Simulation summary

The (100) surface of Mg2ZnO3 (space group Cmc21) (4.9 Å film) was studied in HSE06, where its electron affinity (EA) equals 2.40 eV.

A neutral Mo vacancy in MoCuAl2 (space group Cmmm) (32-atom cell, from the pure elements) was studied in r2SCAN, where its E_form equals 1.35 eV.

Within r2SCAN+rVV10, a sheet of FMnSe (space group P3m1) (3L) is found to have a nearest-neighbor distance averaged over all atoms of 2.277 Å, a separation of the outermost nuclei along the surface normal of 13.20 Å and an average layer spacing d_avg of 5.335 Å.

A sheet of PdPtSeTe₃ (space group P3m1) (3L) was studied in HSE06+D3(BJ) (remark: doubtful), where its WF equals 5.40 eV.

Within rev-vdW-DF2, Ag₉Cu(101) (space group P4/m) (6.8 Å thin film) is found to have a WF of 4.43 eV.

Within optB88-vdW, Ni substituting for Au in Mg3Au (space group P31m) (1 in 18) is found to have an electronic density of states near the Fermi level (within about 0.4 eV) of 0.292 states/eV per atom.

Within r2SCAN, GaInIr₂(110) (space group P4/mmm) (8.4 Å thin film) is found to have a nearest-neighbor distance averaged over all atoms of 2.614 Å, a film thickness measured between the outermost atomic centers of 6.861 Å and a minimum distance between any two atoms of 2.517 Å.

AlIn₃N₂P₂ (space group Cm) was studied in PET-OMAD-S (machine-learned potential), where its cell volume per atom equals 18.9 Å3/atom.